First-principles data

Q: What does DFT (PBEsol) give for CoAg3C6As6 in P-31m (remark: doubtful: the cell is unstable against strain in DFT)?
A: The elastic constant C13 is 22.42 GPa, the elastic constant C33 is 60.56 GPa and the elastic constant C44 is -42.40 GPa.

Q: What does DFT (r2SCAN) give for BaCa3SbTe2Cl in Immm, no. 71 (remark: doubtful: the cell and its end members may not have kept one structure)?
A: The energy of mixing from Ba4SbTe2Cl and Ca4SbTe2Cl in the I4/mmm structure is 33.45 meV/atom.

Q: What does DFT-LDA give for CaNi4O8 in R-3m, no. 166 (biaxially strained by +1.5% in the (0001) plane, cell otherwise fixed)?
A: The magnetic moment is 0.14 μB/atom.

Task: estimate the hybrid DFT (HSE06) result for ordered Sc0.5Ga0.5N in Pmc21, no. 26.
Answer: computed band gap 3.69 eV

Q: What does DFT (r2SCAN) give for Sr2CuGa3 in Pmm2, no. 25?
A: The resistivity at 300 K is 32.8 μΩ cm.

Task: estimate the PET-OMat-S (machine-learned potential) result for Rb2Ag2ThS4 in C2/m, no. 12.
Answer: shear modulus (Hill average) 15.52 GPa, Young's modulus (Hill average) 40.26 GPa, Poisson's ratio (Hill average) 0.297, longitudinal speed of sound in a polycrystal 3.250 km/s, transverse speed of sound in a polycrystal 1.745 km/s and elastic Debye temperature 193.3 K

Q: What does DFT (PBEsol) give for LuMgNO in P4/mmm, no. 123 (+1% (110) biaxial strain)?
A: The lowest optical phonon at the zone centre (negative if imaginary) is 121.3 cm⁻¹.

Q: What does DFT (r2SCAN) give for ordered Mg0.6Zn0.4Te in I-4m2, no. 119 (+2.25% uniaxial deformation along [001])?
A: The lattice constant a is 4.423 Å, the lattice constant c is 32.55 Å, the density is 4.390 g/cm³, the mean distance to the nearest neighbour is 2.724 Å, the shortest distance from Te to its first shell of neighbours is 2.679 Å and the longest distance from Te to its first shell of neighbours is 2.793 Å.

Q: What does SevenNet-l3i5 (machine-learned potential) give for BaNb2O6 (barium metaniobate) in C2/m, no. 12 (remark: without LO-TO splitting)?
A: The highest zone-center phonon is 820 cm-1.

Q: What does DFT (PBEsol) give for RuPdAs in F-43m, no. 216?
A: The computed band gap is 0.00 eV.

Task: estimate the DFT (PBEsol) result for ordered In0.5Al0.5P0.25Sb0.75 in Pmm2, no. 25.
Answer: lowest optical phonon at the zone centre (negative if imaginary) 39.43 cm⁻¹, mean lattice thermal conductivity at 300 K 10.14 W/(m K) and mean lattice thermal conductivity at 300 K with a single isotope of each element 10.19 W/(m K)

Task: estimate the hybrid DFT (HSE06) result for Sc5Y3N8 in R-3m.
Answer: computed band gap 0.90 eV